r2SCAN shifted to the HSE06 gap run on CaGa2O4 (Ama2) finished: refractive index at 589 nm for light polarized along a = 1.75, refractive index nb at 589 nm = 1.77, refractive index nc at 589 nm = 1.79; vs observed: CaGa2O4 (phase not stated): refractive index = 1.778 (at 589 nm, greatest principal value)
r2SCAN+U shifted to the HSE06 gap run on NaMnP2O7 (P21) finished: index of refraction at 589 nm for light polarized 9° from the c-axis = 1.69, refractive index nb at 589 nm = 1.77, n (λ = 589 nm, E nearly ⊥ bc) = 1.79
r2SCAN+rVV10 shifted to the HSE06 gap run on C4H5AgN4O3 (P21) finished: n (λ = 589 nm, E nearly ⊥ bc) = 1.66, index of refraction at 589 nm for light polarized 6° from the c-axis = 1.94, refractive index nb at 589 nm = 2.06
r2SCAN shifted to the HSE06 gap run on Sr3AlO4F (I4/mcm, tetragonal) finished: no(589 nm) = 1.78, refractive index nc at 589 nm = 1.77
r2SCAN shifted to the HSE06 gap run on HoPS4 (I4_1/acd, tetragonal) finished: no(589 nm) = 2.46, refractive index nc at 589 nm = 2.51
r2SCAN shifted to the HSE06 gap run on SrRhF5 (P2_1/c, monoclinic) finished: index of refraction at 589 nm for light polarized 22° from the c-axis = 1.66, refractive index nb at 589 nm = 1.69, principal refractive index at 589 nm (28° from a) = 1.73
r2SCAN+rVV10 shifted to the HSE06 gap run on CeSe2Br2 (P-1, triclinic) finished: n(589 nm, E nearly ⊥ ac) = 2.67, index of refraction at 589 nm for light polarized 56° from the c-axis = 2.52, principal refractive index at 589 nm (32° from a) = 2.68
r2SCAN+rVV10 shifted to the HSE06 gap run on W2MoTe2Se4 (P3m1, trigonal) finished: no(589 nm) = 4.70, refractive index nc at 589 nm = 3.51
r2SCAN shifted to the HSE06 gap+SOC run on KAuI2 (R-3m, rhombohedral) finished: no(589 nm) = 1.66, refractive index nc at 589 nm = 2.01
r2SCAN+U+rVV10 shifted to the HSE06 gap run on MnF6 (P-1, triclinic) finished: principal refractive index at 589 nm (22° from a) = 1.97, n(589 nm, E nearly ⊥ ac) = 2.65, index of refraction at 589 nm for light polarized 14° from the c-axis = 3.19
r2SCAN+U+rVV10 shifted to the HSE06 gap run on CsTl2MoCl8 (P2/m) finished: refractive index nb at 589 nm = 1.54, refractive index approximately perpendicular to (001) at a wavelength of 589 nm = 1.60, principal refractive index at 589 nm (5° from a) = 2.30
r2SCAN shifted to the HSE06 gap run on Rb2USi4O12 (P-1) finished: real part of the refractive index at 589 nm with the electric field 52° off the b axis = 1.59, index of refraction at 589 nm for light polarized 7° from the c-axis = 1.59, principal refractive index at 589 nm (35° from a) = 1.65